Calculated properties

hybrid DFT (HSE06) gives a complex of a S substitutional on N and a Be substitutional on Al in wurtzite AlN (charge +1, spin 1/2, about Cs symmetry, nucleus: N with 4 Al at 1.89 to 1.90 Å, 2.89 Å from the atom with the most spin, mean of 2 alike) a ¹⁴N HFC principal value A_ii (lowest in magnitude) of 1.07 MHz, a ¹⁴N principal hyperfine coupling constant (middle by magnitude) of 1.12 MHz, a ¹⁴N HFC tensor principal value of greatest magnitude of 8.90 MHz and a core-polarization correction to the ¹⁴N Fermi-contact hyperfine coupling of -2.44 MHz.
DFT (r2SCAN) gives a complex of an interstitial H atom and an O substitutional on N in wurtzite GaN (No. 186) (μ_tot(q = +2) = 0 μB, μ_tot(q = +1) = 1 μB, q = +2 in a metastable atomic configuration) (remark: one charge is never the lowest (negative U); the pair isn't bound at some charges; from an extrapolated curve; such values missed their lab check) a reorganisation energy λ for q = +1, starting at the q = +2 equilibrium geometry of 0.94 eV and a Huang–Rhys factor S for relaxation in charge state +1 from the geometry of charge state +2 of 35.